Calculations on the gas-phase reaction Al(CH3CH(CH2)CH3)3 → Al(CH3CH(CH2)CH3)2(CH3CHCH2) + CH3 with r2SCAN-D4//PBE0-D3(BJ) (remark: not checked against measurements) yield a reaction enthalpy at 298 K of 282.4 kJ/mol.
With optB88-vdW//rev-vdW-DF2, we obtain for the reaction CHCHCHCHCO* + O* → CCHCHCHCO* + OH* on the Rh(111) surface (remark: not checked against measurements) a reaction energy for separately adsorbed reactants and products of 0.34 eV.
Calculations on the reaction Si-O + H2 → Si-H + H-O of one molecule with one Si-O bond in amorphous phase of HfSiO4 (at one 1.65 Å bond picked as typical, with the attacked Si bonded to 4 O, and the leaving O to 1 Si and 2 Hf at angles of 95° and 127° to the bond) with PBE0-D3(BJ) on r2SCAN+rVV10 geometries (remark: a learned potential made the glass) yield a theoretical band gap Eg at Γ of the pristine host (no molecule present) of 6.71 eV, a theoretical zone-centre energy gap of the cell before the neighbouring molecule reacts of 6.73 eV and a theoretical product-state energy gap of the cell at the Gamma point of 6.61 eV.
Calculations on the gas-phase reaction Ru(C2H4)(CO)4⁻ → Ru(C2H4)(CO)3⁻ + CO with ωB97M-V//ωB97X-D3(BJ) (remark: not checked against measurements) yield a dissociation energy (T = 0 K) of 0.32 eV.
Calculations on one Xe atom in borophosphosilicate glass with three B and two P to 14 Si (modelled as Si28B6P4O75) (at one cell's bottleneck, in a ring of 5 Si, 2 B and 7 O atoms, centred 2.01 Å from the nearest atom of the undisturbed glass, closest contact Xe to O 2.71 Å) with transition-state theory on r2SCAN+rVV10 (remark: not checked against measurements; the glass is a bond-switching model; bonds of the glass change; counted from a lower form of the glass; uncertain by an order of magnitude or more; a real film may be far more permeable) yield a decimal logarithm of the permeability P (mol m⁻¹ s⁻¹ Pa⁻¹) of that simulation cell in the dilute-gas limit at 25 °C of -73.1, a decimal logarithm of the permeability P (mol m⁻¹ s⁻¹ Pa⁻¹) of that simulation cell in the dilute-gas limit at 200 °C of -51.4, a decimal logarithm of the permeability P (mol m⁻¹ s⁻¹ Pa⁻¹) of that simulation cell in the dilute-gas limit at 400 °C of -40.4 and a decimal logarithm of the permeability P (mol m⁻¹ s⁻¹ Pa⁻¹) of that simulation cell in the dilute-gas limit at 900 °C of -29.3.
With rev-vdW-DF2, we obtain for CH3OH(ads) on CoSi2(111) with Si termination a minimum adsorbate–surface O–Si distance of 1.99 Å, an internal C-H bond length of the adsorbate of 1.10 Å, an internal C-O bond length of the adsorbate of 1.46 Å and an internal O-H bond length of the adsorbate of 0.98 Å.
Calculations on the reaction Sc(Me-amd)* → Sc(CH3NC(CH3)NCH2)* + H* on Al/Sc-terminated Al3Sc(111) (Me-amd: N,N'-dimethylacetamidinate) with harmonic transition-state theory on r2SCAN+rVV10//rev-vdW-DF2 (remark: the same calculation in rev-vdW-DF2 missed its lab check on barriers) yield a lg(k_fwd/s⁻¹) at 200 °C of 2.2, a lg(k_fwd/s⁻¹) at 300 °C of 3.9, a lg(k_fwd/s⁻¹) at 400 °C of 5.2 and a log10(k_rev/s⁻¹) at 300 °C, per site at unit coverages of 4.5.
With LAK on r2SCAN geometries, we obtain for an O atom (bonded to 2 In and 1 Ga; 3.94 Å from the defect) at an O vacancy (charge +2; the missing O was bonded to 2 In and 1 Ga; nearest metals Ga at 1.7 Å, In at 2.5 Å, In at 2.7 Å, Zn at 3.1 Å and In at 3.4 Å) in low-density amorphous InGaZnO4 (4.75 g/cm³) (remark: such values missed their lab check; a learned potential made the glass) a ¹⁷O QCC (C_Q) of 4.12 MHz.
Calculations on NH* on Mo(110) with rev-vdW-DF2 (remark: this method missed its lab check) yield a ΔE_form (ref. NH3(g) and H2(g)) of -1.45 eV.
Calculations on N_O in wurtzite beryllium oxide (P63mc) (neutral, 1 unpaired electron, 1e20 defects/cm³, averaged over directions) with HSE06 (partly with r2SCAN force constants) + T-matrix and Boltzmann transport (remark: the same calculation in r2SCAN missed its lab check; leaves out scattering by the defect's spin or reorientation) yield a drop in κ_lat at room temperature of 42 % and an excess thermal resistivity at room temperature of 1.9 m K/kW.
With PBEsol, we obtain for the band of the Si-N stretch of N bonded to two C and Si (mixed with the motion of the slab's own bonds; one mode per cell) at the reacting site after the step Hf(NEtMe)4 → Hf(NEtMe)3* + NEtMe* on bare Si(100), with buckled dimers (p(2×2)) (1.2 nm² cell) (remark: the product may have lower forms) a harmonic vibrational wavenumber ν̃ of 657 cm⁻¹.
Calculations on the gas-phase dissociation HfCp2Cl2 → HfCp2Cl + Cl with B2GP-PLYP-D3(BJ)//ωB97X-D3(BJ) (remark: not checked against measurements) yield a dissociation energy at 0 K of 4.72 eV.